Calculated properties

Crystal & Case & Method & Remark & Singlet energy relative to the triplet (without ZPE) [eV] \\
\hline
gaseous MoF5⁻ & triplet, anion of: molybdenum pentafluoride & B2GP-PLYP-D3(BJ)//ωB97X-D3(BJ) & the singlet is spin-contaminated, so the true gap is probably about twice this & 0.43 \\